First-principles data

crystal  symmetry  system  theory  remark  highest Γ-point phonon frequency [cm-1]
NiPtAl2  P4/mmm  uniaxially strained by +1.6% along [001], zero transverse strain  DFT-HSE06  without LO-TO splitting  331